Simulation summary

1. α-Al2O3 (space group R-3c, no. 167), Ga_Al–N_O pair, charge 0, spin 1/2, about C1 symmetry, nucleus: Al with 5 O at 1.84 to 2.02 Å and 1 N at 2.01 Å, 2.01 Å from the atom with the most spin: DD-PBE0 on HSE06 geometries (remark: the isotropic part lacks core polarization) isotropic ²⁷Al hyperfine coupling a 5.50 MHz, axial ²⁷Al hyperfine coupling b (A∥ = a + 2b) 4.05 MHz
2. AlN, S_N–Zr_Al pair, charge +1, spin 1/2, about Cs symmetry, nucleus: Al with 3 N at 1.85 to 1.86 Å and 1 S at 2.20 Å, 3.75 Å from the atom with the most spin, mean of 2 alike: r2SCAN on HSE06 geometries (remark: the isotropic part lacks core polarization) isotropic ²⁷Al hyperfine coupling a 7.95 MHz, axial ²⁷Al hyperfine coupling b (A∥ = a + 2b) 0.97 MHz